First-principles data

## bare Mo(110), HfCl4 adsorbed on a full inhibitor layer of ethanol (bound by EtOH → C2H5O* + ½ H2; 5.9 per nm²), 1.54 nm² cell
r2SCAN+rVV10 results
shortest distance from the molecule's Cl to an inhibitor's H: 2.93 Å
height of the precursor's Hf above the undisturbed layer's top heavy atom: 2.9 Å
net Bader charge of the adsorbed molecule: -0.12 e

## EtCp* → cyclo[C(CHCH₃)CHCHCHCH]* + H* on Rh(211)
r2SCAN+rVV10//rev-vdW-DF2 results
remark: the same calculation in rev-vdW-DF2 missed its lab check; the slab's lower magnetic state isn't used
activation barrier from the adsorbed reactant: 0.31 eV

## N impurity at the coincidence interface of (110)-oriented Mo and (0001)-oriented Ti, one solute atom per 1.05 nm², matched at 15:14 surface cells, rotated by 0.4°, Ti strained by 1.4% and -0.6%
PBEsol results
remark: the same calculation in r2SCAN missed its lab check; an idealized interface, with no sites tried inside the Ti; the partner has distorted
Rice-Wang change in the work of separation per solute atom (negative if embrittling) (solute on the Ti fracture surface): 0.18 eV

## reduced-density amorphous InGaZnO₄ (ρ = 4.75 g cm⁻³), O atom (bonded to 1 In, 1 Ga and 2 Zn; 3.06 Å from the defect) at an O vacancy (charge +2; the missing O was bonded to 1 In and 2 Ga; nearest metals In at 2.0 Å, Ga at 2.7 Å, Ga at 3.0 Å, Ga at 3.2 Å and Ga at 3.7 Å)
r²SCAN results
remark: such values missed their lab check; a learned potential made the glass; includes a lasting rearrangement of the glass
quadrupole coupling C_Q of ¹⁷O: 4.19 MHz
field-gradient asymmetry η: 0.17

## α-cristobalite SiO₂(101) surface with 4.9 single silanol groups per nm², O atom (in Cl4HOSi2; bonded to H and Si; accepting an H bond from O, donating an H bond to O) of the adsorbed product of the step O-Si(SiCl3)Cl2* + H2O → O-Si(SiCl3)Cl(OH)* + HCl (earlier: Si2Cl6 binds at O-H and loses Cl as HCl; SiCl3 = trichlorosilyl), coverage 0.61 per nm²
HSE06 ΔSCF on r2SCAN+rVV10 geometries results
remark: not checked against measurements; the product may have lower forms
core-level O 1s binding-energy shift (relative to O bonded to 2 H in gaseous H2O): -1.43 eV

## elementary step cyclo[CH₂CH₂CH₂CHCH]_ads → cyclo[CH₂CH₂CHCHCH]_ads + H_ads at the Si-terminated Mo₅Si₃(110) surface
harmonic transition-state theory on RPBE//rev-vdW-DF2 results
log10 of the forward rate constant in s⁻¹ (200 °C): 2.7
log10 of the forward rate constant in s⁻¹ (300 °C): 4.5
log10 of the forward rate constant in s⁻¹ (400 °C): 5.8
log10 of the backward rate constant in s⁻¹ (300 °C, per site at unit coverages): 8.2
log10 of the reaction probability per collision from the gas (300 °C): -9.4

## gas-phase reaction CH3N(CH3)CH2CHCH2 → CH3N(CH3)CHCHCH2 + H
a collision-limit estimate on PBE0-D3(BJ) with Lindemann falloff results
remark: not checked against measurements
log10 of an upper bound on the rate constant in s⁻¹ (300 °C, in 100 Pa of N2): -10.3

## aqueous Ge–Si oxidation reaction between H₂O₂ and the Ge(SiH₃)₂(OH)–SiH₃ molecular cluster model of SiGe, 3 further explicit waters, etchant at 1 mol/L, multistep oxidation
PBE0-D3(BJ)/SMD//B3LYP-D4 results
remark: this method missed its lab check; ωB97M-V's barriers for Ge and SiGe are far above those from measured etch rates
Gibbs energy barrier at 25 °C (largest rise from the reactants or any minimum reached first): 98.5 kJ/mol
log10 of the Eyring rate per bond in s⁻¹ (25 °C, 1 mol/L of etchant): -4.5

## wurtzite AlN with 16.7% B on the cation sublattice, (0001) film at +3% biaxial strain, one quasi-random Al40B8N48 cell, lowest unconstrained path found for polarization reversal in 48 formula units
PBEsol results
remark: not checked against measurements
switching barrier: 66.3 meV per formula unit

## HfZrO4 [Pc], F on O's site next to N on O's site, an ordered alloy, in its lowest form at each charge
r²SCAN results
remark: the supercell may bias an open shell's anisotropy; not checked against measurements
lowest principal value of the elastic dipole (positive if it expands the crystal) (charge -1, Fermi level at the valence band top): 0.9 eV
middle principal value of the elastic dipole (positive if it expands the crystal) (charge -1, Fermi level at the valence band top): 7.0 eV
highest principal value of the elastic dipole (positive if it expands the crystal) (charge -1, Fermi level at the valence band top): 12.3 eV

## Ga₂O₃ in the amorphous state, Ga atom (bonded to 4 O; 3.92 Å from the defect) at an O vacancy holding one H (charge +1; as H on metal; the missing O was bonded to 4 Ga; nearest metals Ga at 1.8 Å, Ga at 2.1 Å, Ga at 2.2 Å, Ga at 2.3 Å and Ga at 3.4 Å)
LAK on r2SCAN geometries results
remark: such values missed their lab check; a learned potential made the glass
quadrupole coupling C_Q of ⁷¹Ga: 11.2 MHz

## gaseous SiH2F(NsBu2)⁺, doublet, cation of: (di-sec-butylamino)fluorosilane
ωB97X-D3(BJ) results
zero-point energy: 7.479 eV